* HfPtSi2(010) surface (space group Pmn21), 17.1 Å thick film: LDA (remark: doubtful: it includes the strain energy of another functional's geometry) surface energy 2.1 J/m2
* Ti4FeRh(110) surface (space group P4/mmm), 8.5 Å thick film: r²SCAN surface energy 2.2 J/m2
* TaAs(10-10) surface (space group P63/mmc), 11.6 Å thick film: PBEsol surface energy 1.8 J/m2
* Cd2Zn2S3Te (space group R3m), (11-20) surface, 10.1 Å film: Stillinger-Weber (force field) surface energy 0.7 J/m2
* FeCo2Pt(110) surface (space group P4mm), 3.7 Å thick film: HSEsol (remark: doubtful: it includes the strain energy of another functional's geometry) surface energy 2.2 J/m2
* ordered Mg0.5Hg0.5Te(11-20) surface (space group P3m1), 6.9 Å thick film: SCAN (remark: doubtful: it includes the strain energy of another functional's geometry) surface energy 0.3 J/m2
* TaWMo2C4(11-20) surface (space group P3m1), 7.3 Å thick film: HSE06 (remark: doubtful: it includes the strain energy of another functional's geometry) surface energy 3.6 J/m2
* YbBr2(110) surface (space group Pbcn), 10.1 Å thick film: PBEsol surface energy 0.2 J/m2